At the LDA level, Si at the Ga position (site 1 of 6) in ordered In0.25Ga0.75Te (P3m1) (5.56% Si-doped) shows a calculated gap between the highest occupied and lowest unoccupied levels of 0.000 eV.